First-principles data

compound; system; theory; remark; result
amorphous HfO2 surface with an OH density of 6.7 nm⁻²; "reaction O-[C3H9Si]* + ZnEt2 → O-ZnEt* + [C3H9Si]Et (ZnEt2 = diethylzinc) at a full inhibitor layer of (dimethylamino)trimethylsilane (bound by SiMe3(NMe2) + H* → SiC3H9* + C2H7N; 2.5 per nm²), 1.19 nm² surface unit cell"; ωB97M-V//r2SCAN+rVV10; "not checked against measurements; one patch of a glass that a learned potential made"; "TS energy relative to separated reactants 1.46 eV; activation barrier relative to the adsorbed state 2.15 eV; energy of the adsorbed products relative to the separated reactants -0.80 eV; overall reaction energy, separated reactants to separated products 0.10 eV"
clean W(110); "reaction C2H5S2* → C2H5S* + S* at a full inhibitor layer of 1,2-ethanedithiol (bound by ethanedithiol → C2H5S2* + ½ H2; 3.4 per nm²), 1.48 nm² surface unit cell"; RPBE//r2SCAN+rVV10; "r2SCAN+rVV10 missed its lab check on layers' densities and losses; the products may lie far above their lowest places"; reaction energy to the adsorbed products -0.52 eV
TiN(100) (clean surface); "reaction [C4H9S]* + AlH3(NMe3) → H* + [C4H9S]AlH2(NMe3) (AlH3(NMe3) = trihydrido(trimethylamine)aluminium) at a full inhibitor layer of butanethiol (bound by BuSH → C4H9S* + ½ H2; 5.6 per nm²), lateral cell area 1.78 nm², under 10 Pa of gas"; transition-state theory on optB88-vdW//r2SCAN+rVV10; "not checked against measurements; a higher saddle may lie on the way; from a constrained structure, not a true saddle; the reference layer relaxed to a lower form; the top is only an upper limit; the top may be a constrained point on the way into the layer; with estimated vibrations"; "Arrhenius activation energy of the reaction from the adsorbed state at 250 °C 2.04 eV; log10 of the forward rate constant from the adsorbed state (s⁻¹) at 250 °C -7.2; log10 of the reactive sticking probability at 250 °C -20.9"
Si-H/NH-terminated β-Si3N4(0001) (6.0 and 6.0 nm⁻², respectively); reaction Si-H* + HfCp(NMe2)3 → Si-Hf(C5H5)(NMe2)2* + HNMe2 (HfCp(NMe2)3 = (cyclopentadienyl)tris(dimethylamido)hafnium), 1.50 nm² surface unit cell; rev-vdW-DF2//r2SCAN+rVV10; "r2SCAN+rVV10 missed its lab check on barriers; a lower path may exist"; "activation barrier relative to the adsorbed state 1.83 eV; TS energy relative to separated reactants 1.16 eV"
bare Pt(111); "reaction C4H9S* → C4H9* + S* at a full inhibitor layer of butanethiol (bound by BuSH → C4H9S* + ½ H2; 5.4 per nm²), 1.67 nm² cell"; optB88-vdW//r2SCAN+rVV10; "r2SCAN+rVV10 missed its lab check on layers' densities and losses; the reference surface relaxed to a lower form"; Ea 0.76 eV
amorphous SiO2 surface with an OH density of 4.1 nm⁻²; "reaction O-H* + Mo(MeCp)(CO)2(NO) → O-Mo(CO)2(NO)* + MeCpH (Mo(MeCp)(CO)2(NO) = dicarbonyl(methylcyclopentadienyl)(nitrosyl)molybdenum) at a full inhibitor layer of acetic acid (bound by AcOH + OH* → C2H3O2* + H2O; 3.4 per nm²), less one molecule per cell,, lateral cell area 1.45 nm², under 10 Pa of gas"; transition-state theory on ωB97M-V//r2SCAN+rVV10; "not checked against measurements; a higher saddle may lie on the way; an unconfirmed saddle; one patch of a glass that a learned potential made; the slab has a lower form; with estimated vibrations"; "log10 of the net turnover frequency in s⁻¹ at 150 °C, neglecting competing reactions -15.1; log10 of the net turnover frequency in s⁻¹ at 250 °C, neglecting competing reactions -12.5; log10 of the net turnover frequency in s⁻¹ at 350 °C, neglecting competing reactions -10.7"
amorphous Al2O3 with no terminating surface groups; reaction Mo(PhEt)2 → Mo(PhEt)* + PhEt (Mo(PhEt)2 = bis(ethylbenzene)molybdenum), lateral cell area 1.11 nm², under 10 Pa of gas; transition-state theory on HSE06-D3(BJ)//r2SCAN+rVV10; "r2SCAN+rVV10 missed its lab check on sticking probabilities; a lower path may exist; crowded by its periodic images; from a constrained structure, not a true saddle; includes a rearrangement of the surface; one patch of a glass that a learned potential made; with estimated vibrations"; "Arrhenius activation energy of the reaction from the adsorbed state at 250 °C 1.27 eV; log10 of the forward rate constant from the adsorbed state (s⁻¹) at 250 °C -1.2"
clean Ru(0001); reaction Ni(dmap)2 → Ni(dmap)* + dmap* (Ni(dmap)2 = bis(1-dimethylamino-2-propoxo)nickel), 1.57 nm² surface unit cell; rev-vdW-DF2//r2SCAN+rVV10; "r2SCAN+rVV10 missed its lab check on barriers; the adsorbed molecule has a nearly broken bond; the saddle may be that of another motion"; activation barrier relative to the adsorbed state 0.03 eV
bare cubic TaN(100), distorted; "reaction Hf(NMe2)4 → C8H23HfN4* + H* (by C-H scission, with the H going to the surface's N; Hf(NMe2)4 = tetrakis(dimethylamido)hafnium), 1.54 nm² cell"; r2SCAN+rVV10; "this method missed its lab check on barriers; a structure isn't fully relaxed; includes a rearrangement of the surface; the ideal slab's distortion is peculiar to this cell"; activation barrier relative to the adsorbed state 1.44 eV
bare Mo(110) versus α-cristobalite SiO2(101) with 4.9 OCH3 per nm²; initial uptake of MoOCl4 with no inhibitor, P_prec = 10 Pa; transition-state theory on r2SCAN+rVV10 (no better than guessing on published processes); "this method missed its lab check on sticking probabilities; first steps on ideal surfaces, not a film's selectivity; the limits are for a further step that takes 1 s or no time; this approach missed its lab check on selectivity; uptake on Mo(110) may be too high"; "lower limit of log10 of the uptake rate on Mo(110) over that on methoxylated cristobalite (250 °C) 11.5; lower limit of log10 of the uptake rate on Mo(110) over that on methoxylated cristobalite (400 °C) 10.1; lower limit of log10 of the uptake rate on Mo(110) over that on methoxylated cristobalite (550 °C) 9.2; upper limit of log10 of the uptake rate on Mo(110) over that on methoxylated cristobalite (250 °C) 14.1; upper limit of log10 of the uptake rate on Mo(110) over that on methoxylated cristobalite (400 °C) 15.1; upper limit of log10 of the uptake rate on Mo(110) over that on methoxylated cristobalite (550 °C) 15.7"
Si0.5Ge0.5(100) with OH on each dimer's Si and H on its Ge, on alternate sides of the row; reaction O-H* + RuO4 → O-RuO3(OH)*, lateral cell area 1.22 nm², under 10 Pa of gas; transition-state theory on HSE06-D3(BJ)//r2SCAN+rVV10; "r2SCAN+rVV10 missed its lab check on sticking probabilities; a lower path may exist; a lower, reacted state exists; an electron probably moves on adsorption; one random arrangement of the alloy; the product can fall back, so it assumes a further step that takes 1 s; with estimated vibrations"; "log10 of the net turnover frequency in s⁻¹ at 150 °C, neglecting competing reactions -7.2; log10 of the net turnover frequency in s⁻¹ at 250 °C, neglecting competing reactions -8.4; log10 of the net turnover frequency in s⁻¹ at 350 °C, neglecting competing reactions -9.2; log10 of the net turnover frequency in s⁻¹ at 450 °C, neglecting competing reactions -9.8"
disordered RuO2 layer on Ru(0001), with 3.8 OH per nm² (a model of ruthenium's native oxide); "reaction Hf(NMe2)4 → C8H23HfN4* + H* (by C-H scission; Hf(NMe2)4 = tetrakis(dimethylamido)hafnium) at a full inhibitor layer of bis(dimethylamino)dimethylsilane (bound by SiMe2(NMe2)2 + H* → SiC4H12N* + C2H7N; 1.9 per nm²), 1.57 nm² cell"; r2SCAN+rVV10; one patch of a glass that a learned potential made; "dTS(H–O), reacting atoms 1.40 Å; dTS(C–H), reacting atoms 1.28 Å; dTS(C–Ru), reacting atoms 3.85 Å"
bare Cu(111); "reaction [C6H6N]* + Ru(EtCp)(dmpd) → dmpd* + [C6H6N]Ru(EtCp) (Ru(EtCp)(dmpd) = (2,4-dimethylpentadienyl)(ethylcyclopentadienyl)ruthenium) at a full inhibitor layer of aniline (bound by aniline → C6H6N* + ½ H2; 5.4 per nm²), 1.48 nm² cell"; optB88-vdW//r2SCAN+rVV10; "not checked against measurements; a surface atom is drawn up, over an unknown barrier; from a constrained structure, not a true saddle"; "TS energy relative to separated reactants 2.87 eV; activation barrier relative to the adsorbed state 3.53 eV"
amorphous WO3 with 4.1 OH per nm² (a model of tungsten's native oxide); "HfCl4 adsorbed on a full inhibitor layer of butylphosphonic acid (bound by BuPO3H2 + OH* → PC4H10O3* + H2O; 1.4 per nm²), less one molecule per cell,, 1.46 nm² cell"; r2SCAN+rVV10; "not checked against measurements; one patch of a glass that a learned potential made"; energy of molecular adsorption, with negative values meaning bound -1.17 eV
hydroxylated wurtzite ZnO(0001), with 5.6 bridging OH per nm²; "reaction [C6H5N]H* + Ru(EtCp)2 → [C6H5N]Ru(EtCp)* + EtCpH (Ru(EtCp)2 = bis(ethylcyclopentadienyl)ruthenium) at a full inhibitor layer of aniline (bound by aniline + OH* → C6H6N* + H2O; 4.9 per nm²), less one molecule per cell,, 1.44 nm² cell"; optB88-vdW//r2SCAN+rVV10; "not checked against measurements; from a constrained structure, not a true saddle; the polar slab has an unscreened field"; "TS energy relative to separated reactants 5.42 eV; activation barrier relative to the adsorbed state 6.32 eV"
Ge(100)-(2×1):H with one H per dimer atom; HfCl4 adsorbed, 1.28 nm² surface unit cell; r2SCAN+rVV10; -; d_min(Hf_molecule–H_surface) 2.32 Å